Computed values

[optB88-vdW//rev-vdW-DF2] reaction Ir(C2H4)2(Cp)* + H* → Ir(C2H4)2* + CpH* on Si-terminated IrSi(011) (axes b < a < c) (remark: this method puts whole depositions too far uphill): reaction energy relative to isolated adsorbed species, without coadsorbate interactions = -1.68 eV